First-principles data

sapphire (Al₂O₃), Ag atom occupying an Al lattice site (Ag_Al)
functional: r2SCAN with HSE06 band edges
highest stable charge: 2 e
lowest stable charge: -2 e

A-La₂O₃, N interstitial (Nᵢ)
functional: HSE06
remark: a lower state may be missing; a further charge may be stable; this method missed its lab check
highest stable charge: 3 e

monoclinic HfO2 (space group P21/c), Re on Hf's site
functional: r2SCAN with HSE06 band edges
highest stable charge: 3 e
lowest stable charge: -3 e

CuAu-ordered Ga₀.₅Al₀.₅As, Sn atom occupying an As lattice site (Sn_As), alloy with ordered site occupancies
functional: DD-RSH-CAM
remark: a lower state may be missing; a further charge may be stable; this method missed its lab check
highest stable charge: 0.00 e
lowest stable charge: -1 e

InAl7N8 (space group Cm), Zr on Al's site, an ordered alloy, on the 4b site with 4 N neighbours at a mean 1.90 Å
functional: r2SCAN with HSE06 band edges
remark: a further charge may be stable; this method missed its lab check
highest stable charge: 1 e
lowest stable charge: 0.00 e

monoclinic As₂Se₃ (space group No. 12), Cu atom occupying an As lattice site (Cu_As), 4i lattice site, nearest-neighbour shell of 6 Se atoms, mean separation 2.68 Å
functional: r2SCAN+rVV10 with HSE06 band edges
remark: a charge may not be stable; a further charge may be stable; this method missed its lab check
highest stable charge: 2 e

4H-SiC, La atom occupying a Si lattice site (La_Si), Wyckoff 2a site, 4-fold coordinated by C, mean neighbour distance 1.88 Å
functional: r2SCAN with HSE06 band edges
remark: a further charge may be stable; this method missed its lab check
highest stable charge: 2 e
lowest stable charge: -1 e

Ga on Se's site in free-standing monolayer GaSe
functional: HSE06
highest stable charge: 1 e
lowest stable charge: -1 e

orthorhombic Ta₃N₅, Br atom occupying a N lattice site (Br_N), 8f position, CN = 3 (Ta), average neighbour distance 2.01 Å
functional: r2SCAN with HSE06 band edges
remark: a further charge may be stable
highest stable charge: 2 e
lowest stable charge: 0.00 e

B-Nb2O5 (space group C2/c), interstitial Mo
functional: HSE06
remark: a lower state may be missing; a further charge may be stable; this method missed its lab check
highest stable charge: 6 e
lowest stable charge: 0.00 e

zinc-blende InSb (space group F-43m), interstitial Fe
functional: HSE06
remark: a lower state may be missing; a charge may not be stable; a further charge may be stable; this method missed its lab check
highest stable charge: 2 e

zinc-blende GaP (space group F-43m), Mg on Ga's site
functional: DD-RSH-CAM
remark: this method missed its lab check
highest stable charge: 0.00 e
lowest stable charge: -1 e